## Sc4C2F [R-3m], (11-20) surface, 8.2 Å film
GGA-PBEsol results
E_vac − EF: 3.0 eV

## (110) PdNi₂Al₃ surface [P4/mmm], thickness t = 10.3 Å
r2SCAN meta-GGA results
E_vac − EF: 4.8 eV

## Y2CrMoCSi2 [Cm], (010) surface, 5.6 Å film
r2SCAN meta-GGA results
remark: doubtful
E_vac − EF: 3.8 eV

## (100) YTi₂Ga₂ surface [I4/mmm], thickness t = 6.0 Å
HSE06 hybrid DFT results
E_vac − EF: 3.6 eV

## RhCo4Ga5 [P4/mmm], (110) surface, 4.1 Å film
GGA-PBEsol results
E_vac − EF: 4.8 eV

## (100) Mg₂IrSi₂ surface [P4/mbm], thickness t = 9.3 Å
HSE06 hybrid DFT results
E_vac − EF: 4.0 eV

## MoPt₂Si₂Ge, (010) film, ~9 Å thick, indexed on the ordered crystal's axes, outermost Si replaced by Sn
HSE12s results
E_vac − EF: 4.5 eV

## (100) Zr₃GaO surface [Cmcm], thickness t = 3.5 Å
r2SCAN meta-GGA results
E_vac − EF: 3.5 eV

## (100) BaTiNiAs₂ surface [I4̄m2], thickness t = 6.0 Å
GGA-PBEsol results
E_vac − EF: 3.8 eV

## VPd2Ag [P4/mmm], (110) surface, 5.9 Å film
HSE06 hybrid DFT results
E_vac − EF: 4.4 eV

## Au₂SiTe₄, (101) film, approximately 10 Å thick, indexed in the unit cell of the ordered structure
HSE06 hybrid DFT results
E_vac − EF: 5.1 eV

## (101) Ti₃Ru₂Pt surface [P4/mmm], thickness t = 11.7 Å
r2SCAN+rVV10+SOC results
E_vac − EF: 3.8 eV

## RuIr₂Co₂, (0001) film, ~10 Å thick, indexed on the ordered crystal's axes, outermost Ir replaced by Ag
DFT-LDA results
E_vac − EF: 4.9 eV

## (110) CaMgYZn surface [P4mm], thickness t = 5.0 Å
HSE12s results
E_vac − EF: 3.0 eV

## (0001) RhCo₃ surface [P6₃/mmc], thickness t = 4.1 Å
HSE06 hybrid DFT results
remark: doubtful: the cells may be in different spin or electronic states, so their differences needn't come from the stated change
E_vac − EF: 4.5 eV

## (110) CoPt₂Cu surface [P4/mmm], thickness t = 7.6 Å
r2SCAN meta-GGA results
E_vac − EF: 5.1 eV

## (001) FePt₂Ni₆ surface [C2/m], thickness t = 21.6 Å
GGA-PBEsol results
E_vac − EF: 5.1 eV

## (100) YbNi₂Si₂ surface [I4/mmm], thickness t = 5.8 Å
r2SCAN+SOC results
E_vac − EF: 4.1 eV

## ScGeO, (100) film, ~7 Å thick, indexed on the ordered crystal's axes, outermost Sc replaced by Lu
GGA-PBEsol results
E_vac − EF: 3.7 eV

## (010) FeAsSe surface [P2₁/c], thickness t = 14.5 Å
HLE16 results
E_vac − EF: 5.7 eV

## (110) Nb₂Au₃ surface [I4/mmm], thickness t = 8.1 Å
HSEsol results
E_vac − EF: 4.5 eV

## (110) MnPd₃Al₄ surface [P4/mmm], thickness t = 10.5 Å
GGA-PBEsol results
E_vac − EF: 4.8 eV

## Ni2H [P-3m1], (10-10) surface, 10.9 Å film
r2SCAN meta-GGA results
E_vac − EF: 4.1 eV

## (110) CrZn₄ surface [I4/m], thickness t = 12.6 Å
HSE06 hybrid DFT results
E_vac − EF: 4.0 eV

## (112̄0) LaYGa₂Al₂ surface [P3̄m1], thickness t = 8.6 Å
rMS-RPBEl results
E_vac − EF: 3.8 eV

## (112̄0) Zr₂VC surface [P6₃/mmc], thickness t = 4.8 Å
r2SCAN+D3(BJ)-ATM results
remark: doubtful
E_vac − EF: 3.3 eV

## PdNb2S6 [C2/m], sheet, 2 layers
rev-vdW-DF2 results
E_vac − EF: 5.8 eV

## (101) MgRu₂Al₃ surface [P4/mmm], thickness t = 11.7 Å
rev-vdW-DF2 results
E_vac − EF: 4.2 eV

## (010) Ni₈ZnSi₂ surface [Immm], thickness t = 9.3 Å
r2SCAN meta-GGA results
E_vac − EF: 4.9 eV

## HfTiVSe₆ [Cm], sheet, 1L nanosheet
r2SCAN+SOC results
E_vac − EF: 5.8 eV

## MgYAl₄, (100) film, approximately 9 Å in thickness, {11-20}-oriented with respect to the parent hexagonal axes
HSE06 hybrid DFT results
E_vac − EF: 4.1 eV

## Hf₂Ni₄ZnIn, (10-10) film, ca. 7 Å thick, outermost nickel exchanged for platinum
vdW-DF-cx results
E_vac − EF: 4.7 eV